Computed values

compound & space group & method & calculated bandgap [eV] \\
\hline
ZnScTlSSe3 & P1 & mBJ & 1.60 \\